| formula | system | theory | remark | a_iso(²⁷Al) [MHz] | ²⁷Al anisotropic hyperfine constant b (A∥ = a + 2b) [MHz] |
|---|---|---|---|---|---|
| 2H-AlN | vacant N site next to Ga at the Al position, charge -2, spin 1/2, about Cs symmetry, nucleus: Al with 3 N at 1.99 to 2.01 Å, with the most spin | r2SCAN on HSE06 geometries | the isotropic part lacks core polarization | 119 | 12.5 |